Computed values

With LAK on r2SCAN geometries, we obtain for an In atom (with a share of the trapped electrons; neighbours O at 2.05, 2.08 and 2.14 Å; nearest metal In at 2.78 Å; 5.04 Å from the defect) at interstitial H (charge -1; as a hydroxyl; nearest metals Zn at 2.4 Å, In at 2.5 Å, Zn at 2.8 Å, Zn at 2.8 Å and Zn at 2.9 Å) in indium zinc oxide (amorphous, 2 In per 1 Zn) (remark: such values missed their lab check, which had only other elements; a learned potential made the glass; it may ionize in a larger cell; metals trap two of the electrons, and in HSE06 such forms are almost never as stable as charge +1; includes a lasting rearrangement of the glass) a ¹¹⁵In quadrupolar coupling constant C_Q of -197 MHz and an EFG asymmetry parameter η of 0.86.

Calculations on an In atom (bonded to 5 O; 3.69 Å from the defect) at an O vacancy (charge +2; the missing O was bonded to 1 In and 2 Ga; nearest metals Ga at 2.1 Å, Ga at 2.2 Å, In at 2.8 Å, In at 3.4 Å and In at 3.5 Å) in amorphous In-Ga-Zn oxide (In:Ga:Zn = 3:1:1) with r2SCAN meta-GGA (remark: such values missed their lab check, which had only other elements; a learned potential made the glass) yield a ¹¹⁵In quadrupolar coupling constant C_Q of -164 MHz and an EFG asymmetry parameter η of 0.74.

Calculations on an In atom (bonded to 6 O; 3.31 Å from the defect) at an O vacancy holding two H (charge 0; as two H on metals; the missing O was bonded to 3 In; nearest metals In at 2.0 Å, In at 2.1 Å, In at 2.2 Å, In at 3.3 Å and Zn at 3.3 Å) in indium zinc oxide (amorphous, 5 In per 1 Zn) with r2SCAN meta-GGA (remark: such values missed their lab check, which had only other elements; a learned potential made the glass) yield a ¹¹⁵In quadrupolar coupling constant C_Q of 167 MHz and an EFG asymmetry parameter η of 0.48.

With LAK on r2SCAN geometries, we obtain for an In atom (bonded to 6 O; 3.56 Å from the defect) at interstitial H (charge +1; as a hydroxyl; nearest metals Zn at 2.5 Å, In at 2.7 Å, In at 2.8 Å, In at 2.8 Å and In at 3.4 Å) in amorphous mixed oxide of indium, gallium and zinc in the atomic proportions 10:1:1 (remark: such values missed their lab check, which had only other elements; a learned potential made the glass) a ¹¹⁵In quadrupolar coupling constant C_Q of 240 MHz.

Calculations on an In atom (bonded to 5 O; 2.50 Å from the defect) at interstitial H (charge -1; as a hydroxyl; nearest metals Ga at 2.3 Å, In at 2.5 Å, In at 2.5 Å, In at 2.8 Å and Ga at 3.1 Å) in indium gallium oxide (amorphous, 1 In per 2 Ga) with LAK on r2SCAN geometries (remark: such values missed their lab check, which had only other elements; a learned potential made the glass; metals trap two of the electrons, and in HSE06 such forms are almost never as stable as charge +1; includes a lasting rearrangement of the glass) yield a ¹¹⁵In quadrupolar coupling constant C_Q of 212 MHz.

With LAK on r2SCAN geometries, we obtain for an In atom (bonded to 4 O at 2.04 to 2.12 Å) (the higher in coupling of 2 such) in glassy In2O3 (non-defective cell, melt-quench realization 7) (remark: such values missed their lab check, which had only other elements; a learned potential made the glass) a ¹¹⁵In quadrupolar coupling constant C_Q of 254 MHz.

Calculations on an In atom (bonded to 5 O; to 4 O without the defect; 3.83 Å from the defect) at an O vacancy holding one H (charge +1; as H on metal; the missing O was bonded to 2 In and 2 Ga; nearest metals Ga at 1.9 Å, In at 2.3 Å, Ga at 2.4 Å, In at 2.5 Å and Ga at 3.4 Å) in amorphous In-Ga oxide (In:Ga = 3:1) with LAK on r2SCAN geometries (remark: such values missed their lab check, which had only other elements; a learned potential made the glass; the structure isn't a minimum in HSE06; includes a lasting rearrangement of the glass) yield a ¹¹⁵In quadrupolar coupling constant C_Q of -161 MHz.

With LAK on r2SCAN geometries, we obtain for an In atom (with a share of the trapped electrons; neighbours O at 2.14, 2.15, 2.19 and 2.43 Å; nearest metal Zn at 2.61 Å; 1.64 Å from the defect) at an O vacancy (charge 0; the missing O was bonded to 1 In and 3 Zn; nearest metals Zn at 1.6 Å, In at 1.6 Å, Zn at 2.2 Å, Zn at 2.8 Å and In at 3.3 Å) in indium zinc oxide (amorphous, 1 In per 2 Zn) (remark: such values missed their lab check, which had only other elements; a learned potential made the glass; it may ionize in a larger cell) a ¹¹⁵In quadrupolar coupling constant C_Q of -248 MHz and an EFG asymmetry parameter η of 0.50.

With LAK on r2SCAN geometries, we obtain for an In atom (bonded to 6 O at 2.11 to 2.39 Å) in amorphous In-Ga oxide (In:Ga = 2:1) (defect-free, quenched sample 5) (remark: such values missed their lab check, which had only other elements; a learned potential made the glass) a ¹¹⁵In quadrupolar coupling constant C_Q of -159 MHz.

Calculations on an In atom (bonded to 4 O; 3.84 Å from the defect) at interstitial H (charge -1; as H on metal; nearest metals In at 1.8 Å, In at 2.2 Å, Ga at 3.0 Å, Zn at 3.6 Å and In at 3.7 Å) in amorphous mixed oxide of indium, gallium and zinc in the atomic proportions 3:2:1 with LAK on r2SCAN geometries (remark: such values missed their lab check, which had only other elements; a learned potential made the glass; usually not the lowest form at this charge; includes a lasting rearrangement of the glass) yield a ¹¹⁵In quadrupolar coupling constant C_Q of -175 MHz.

Calculations on an In atom (bonded to 4 O; to 5 O without the defect; 3.89 Å from the defect) at an O vacancy with one H 3.3 Å away (charge -1; as H on metal; the missing O was bonded to 1 In and 2 Ga; the metals nearest to the vacant site are In at 1.5 Å, Ga at 1.7 Å, Ga at 2.7 Å, Ga at 3.5 Å and In at 3.7 Å) in amorphous In-Ga oxide (In:Ga = 1:1) with LAK on r2SCAN geometries (remark: such values missed their lab check, which had only other elements; a learned potential made the glass; metals trap two of the electrons, and in HSE06 such forms are almost never as stable as charge +1) yield a ¹¹⁵In quadrupolar coupling constant C_Q of 266 MHz.

Calculations on an In atom (bonded to 6 O at 2.10 to 2.27 Å) in amorphous mixed oxide of indium, gallium and zinc in the atomic proportions 2:1:2 (non-defective cell, melt-quench realization 5) with r2SCAN with semicore states (remark: such values missed their lab check, which had only other elements; a learned potential made the glass) yield a ¹¹⁵In quadrupolar coupling constant C_Q of 184 MHz.

Calculations on an In atom (bonded to 6 O; 3.90 Å from the defect) at an O vacancy holding two H (charge 0; as two H on metals; the missing O was bonded to 1 In, 2 Ga and 1 Zn; nearest metals Ga at 1.7 Å, Zn at 1.8 Å, In at 2.2 Å, Ga at 3.1 Å and In at 3.7 Å) in amorphous mixed oxide of indium, gallium and zinc in the atomic proportions 2:1:1 with r2SCAN meta-GGA (remark: such values missed their lab check, which had only other elements; a learned potential made the glass) yield a ¹¹⁵In quadrupolar coupling constant C_Q of -108 MHz and an EFG asymmetry parameter η of 0.40.

With r2SCAN meta-GGA, we obtain for an In atom (bonded to 6 O; to 5 O without the defect; 2.67 Å from the defect) at interstitial H (charge +1; as a hydroxyl; nearest metals Ga at 2.7 Å, In at 2.7 Å, In at 2.8 Å, In at 2.9 Å and In at 3.0 Å) in amorphous In-Ga-Zn oxide (In:Ga:Zn = 4:1:1) (remark: such values missed their lab check, which had only other elements; a learned potential made the glass; includes a lasting rearrangement of the glass) a ¹¹⁵In quadrupolar coupling constant C_Q of 238 MHz and an EFG asymmetry parameter η of 0.24.

With r2SCAN with semicore states, we obtain for an In atom (bonded to 6 O at 2.18 to 2.24 Å) in amorphous mixed oxide of indium, gallium and zinc in the atomic proportions 2:1:3 (non-defective cell, melt-quench realization 4) (remark: such values missed their lab check, which had only other elements; a learned potential made the glass; the sign means little, as η is near 1) a ¹¹⁵In quadrupolar coupling constant C_Q of 143 MHz.

With r2SCAN meta-GGA, we obtain for an In atom (bonded to 6 O; 3.95 Å from the defect) at an O vacancy holding one H (charge +1; as H on metal; the missing O was bonded to 2 In and 2 Zn; nearest metals In at 1.9 Å, Zn at 2.0 Å, Zn at 2.4 Å, In at 2.6 Å and Ga at 3.5 Å) in amorphous mixed oxide of indium, gallium and zinc in the atomic proportions 5:1:3 (remark: such values missed their lab check, which had only other elements; a learned potential made the glass) a ¹¹⁵In quadrupolar coupling constant C_Q of 192 MHz and an EFG asymmetry parameter η of 0.40.

Calculations on an In atom (bonded to 5 O; 2.68 Å from the defect) at interstitial H (charge +1; as a hydroxyl; nearest metals Zn at 2.4 Å, In at 2.7 Å, In at 2.8 Å, Zn at 2.9 Å and Ga at 3.2 Å) in amorphous mixed oxide of indium, gallium and zinc in the atomic proportions 1:4:1 with LAK on r2SCAN geometries (remark: such values missed their lab check, which had only other elements; a learned potential made the glass) yield a ¹¹⁵In quadrupolar coupling constant C_Q of 276 MHz.

With LAK on r2SCAN geometries, we obtain for an In atom (bonded to 5 O; 3.22 Å from the defect) at an O vacancy (charge 0; the missing O was bonded to 1 In and 2 Ga; nearest metals Ga at 1.7 Å, Ga at 1.8 Å, In at 2.6 Å, In at 3.2 Å and Zn at 3.5 Å) in amorphous mixed oxide of indium, gallium and zinc in the atomic proportions 2:3:1 (remark: such values missed their lab check, which had only other elements; a learned potential made the glass) a ¹¹⁵In quadrupolar coupling constant C_Q of 129 MHz.

With r2SCAN with semicore states, we obtain for an In atom (bonded to 6 O at 2.13 to 2.29 Å) in amorphous mixed oxide of indium, gallium and zinc in the atomic proportions 1:1:2 (non-defective cell, melt-quench realization 8) (remark: such values missed their lab check, which had only other elements; a learned potential made the glass) a ¹¹⁵In quadrupolar coupling constant C_Q of 156 MHz.

Calculations on an In atom (bonded to 5 O; 2.68 Å from the defect) at interstitial H (charge -1; as H on metal; nearest metals Zn at 1.6 Å, In at 2.0 Å, In at 2.7 Å, Zn at 2.7 Å and Zn at 2.8 Å) in amorphous In-Zn oxide (In:Zn = 1:1) with HSE06 on r2SCAN geometries (remark: such values missed their lab check, which had only other elements; a learned potential made the glass; usually not the lowest form at this charge; includes a lasting rearrangement of the glass; the sign means little, as η is near 1) yield a ¹¹⁵In quadrupolar coupling constant C_Q of -168 MHz.

Calculations on an In atom (bonded to 4 O; to 6 O without the defect; 2.84 Å from the defect) at interstitial H (charge +1; as a hydroxyl; nearest metals Ga at 2.5 Å, Ga at 2.5 Å, In at 2.8 Å, In at 2.8 Å and Ga at 3.2 Å) in glassy InGaZnO4 with LAK on r2SCAN geometries (remark: such values missed their lab check, which had only other elements; a learned potential made the glass; includes a lasting rearrangement of the glass) yield a ¹¹⁵In quadrupolar coupling constant C_Q of -424 MHz.

With HSE06 on r2SCAN geometries, we obtain for an In atom (bonded to 5 O; to 6 O without the defect; 3.39 Å from the defect) at interstitial H (charge +1; as a hydroxyl; nearest metals In at 2.6 Å, Zn at 2.7 Å, In at 2.8 Å, In at 2.8 Å and Ga at 2.9 Å) in amorphous mixed oxide of indium, gallium and zinc in the atomic proportions 5:1:6 (remark: such values missed their lab check, which had only other elements; a learned potential made the glass) a ¹¹⁵In quadrupolar coupling constant C_Q of 226 MHz.

With LAK on r2SCAN geometries, we obtain for an In atom (bonded to 5 O; 3.73 Å from the defect) at an O vacancy with one H 4.0 Å away (charge -1; as H on metal; the missing O was bonded to 2 Ga and 2 Zn; the metals nearest to the vacant site are Ga at 1.3 Å, Zn at 1.8 Å, Zn at 2.0 Å, Zn at 3.1 Å and Ga at 3.6 Å) in amorphous mixed oxide of indium, gallium and zinc in the atomic proportions 1:3:6 (remark: such values missed their lab check, which had only other elements; a learned potential made the glass; metals trap two of the electrons, and in HSE06 such forms are almost never as stable as charge +1; includes a lasting rearrangement of the glass) a ¹¹⁵In quadrupolar coupling constant C_Q of 248 MHz.